| Formula | Space group | System | Method | Result |
|---|---|---|---|---|
| InAl3N4 | Pm | +4.5% biaxial strain in the (001) plane | PBE | a 5.469 Å; cell length b 3.366 Å; c 5.477 Å; D_calc 4.147 g cm⁻³; mean NN distance 1.953 Å; shortest Al–X distance (X in the first shell) 1.871 Å |
| MnNi4C2P | I4/mcm | - | PBE | a 5.107 Å; c 11.83 Å |
| SnGeTi2O8 | Pmmm | +0.8% uniaxial deformation along [001] | PBEsol | a 2.975 Å; cell length b 6.532 Å; c 6.588 Å; D_calc 5.384 g cm⁻³; mean NN distance 1.946 Å; shortest Ge–X distance (X in the first shell) 1.914 Å |
| Pt2SSe2Te | - | sheet | PBE+D3(BJ) | a 3.771 Å; mean NN distance 2.530 Å; geometric thickness (center to center of the outermost atoms) 7.720 Å |
| Re2ZrHfSi2 | Amm2 | - | PBE | a 6.837 Å; cell length b 12.09 Å; c 6.979 Å; D_calc 12.06 g cm⁻³; mean NN distance 2.592 Å |
| Nb2TaN3 | P-6m2 | - | PBE | a 2.958 Å; c 8.665 Å; D_calc 10.34 g cm⁻³; mean NN distance 2.233 Å |
| ordered Ga0.4Al0.6As | I-4m2 | under 6 GPa pressure | PBE | a 3.960 Å; c 27.89 Å; D_calc 4.518 g cm⁻³; mean NN distance 2.420 Å; average nearest-neighbor distance at the 4-coordinate As site 2.422 Å |
| Co6MoNb | P-6m2 | -2.25% uniaxial deformation along [0001] | PBE | a 5.161 Å; c 4.024 Å; D_calc 9.706 g cm⁻³; mean NN distance 2.476 Å; shortest Co–X distance (X in the first shell) 2.440 Å; longest Co–neighbour distance in the first coordination sphere 2.720 Å |
| YInAlN3 | Imm2 | at 16 GPa | r2SCAN | a 3.120 Å; cell length b 4.556 Å; c 9.399 Å; D_calc 6.778 g cm⁻³; mean NN distance 2.133 Å; shortest N–X distance (X in the first shell) 2.061 Å |
| Pd3PtGe2Si2 | Pm | under 4 GPa pressure | r2SCAN | a 5.630 Å; cell length b 3.534 Å; c 6.110 Å; D_calc 9.776 g cm⁻³; mean NN distance 2.440 Å; shortest Pt–X distance (X in the first shell) 2.399 Å |
| TaTiSi2 | Pmm2 | - | PBEsol | a 3.519 Å; cell length b 3.770 Å; c 4.475 Å; D_calc 7.972 g cm⁻³; mean NN distance 2.584 Å |
| Cd2Hf | P6_3/mmc | (0001) in-plane biaxial strain of +1% | PBEsol | a 5.650 Å; c 8.856 Å; D_calc 10.94 g cm⁻³; mean NN distance 2.894 Å; shortest Cd–X distance (X in the first shell) 2.718 Å; longest Cd–neighbour distance in the first coordination sphere 3.260 Å |